DFT results

| crystal | space group | case | experimental value | theory | remark | result |
|---|---|---|---|---|---|---|
| monoclinic Li₂BaGeS₃Se | Cm, no. 8 | - | - | PET-OMat-S (machine-learned potential) | - | volume 24 Å³/atom |
| monoclinic Sr₂CaIrO₆ | P2₁/c, no. 14 | - | - | GGA-PBEsol | not the ground state | formation energy -2.2 eV/atom |
| calcite-type InBO3 | R-3c | +1% uniaxial strain along [1-100] | unstrained InBO3 (calcite type, R-3c): a = 4.823, c = 15.456 Å | r2SCAN meta-GGA | - | lattice constant a 4.883 Å; lattice constant c 15.45 Å; density 5.458 g/cm³; mean distance to the nearest neighbour 1.538 Å; shortest distance from In to its first shell of neighbours 2.170 Å; longest distance from In to its first shell of neighbours 2.184 Å |
| BaIr2Ga5 | Immm | - | - | r2SCAN meta-GGA | - | formation energy -0.6 eV/atom |
| CsCl-type magnesium oxide | - | external pressure of 12 GPa | - | TPSS | - | hole mass (harmonic mean over directions) 1.097 m_e |
| rhombohedral InAlO₃ | R3c, no. 161 | ε_biax = -1% in the (101̄0) plane | - | r2SCAN meta-GGA | - | calculated band gap 3.2 eV |
| tetragonal Sc₂FeAl₄Sn₂ | I4/mmm, no. 139 | - | - | r2SCAN meta-GGA | - | elastic constant C33 180.9 GPa; elastic constant C44 30.89 GPa; Poisson's ratio (Hill average) 0.270; longitudinal speed of sound in a polycrystal 5.684 km/s; transverse speed of sound in a polycrystal 3.189 km/s; elastic Debye temperature 396.9 K |
| tetragonal Rh₄Pd₅ | I4/mmm, no. 139 | - | - | r2SCAN meta-GGA | - | formation energy 0.1 eV/atom |